Calculated properties

r²SCAN+rVV10 gives the polar Pca2₁ phase of Hf0.5Zr0.5O2 with 3.12 cat.% Ba and compensating vacancies on 1.56% of O sites (film orientation (111), biaxial strain 0%, one Zr16Hf15BaO63 SQS, switching path: uniform, polar ↔ spacer layer swap) (remark: this method missed its lab check; real films switch at far lower fields) an intrinsic coercive field from the path's steepest slope (forward) of 12.2 MV/cm and an intrinsic coercive field from the path's steepest slope (backward) of 10.2 MV/cm.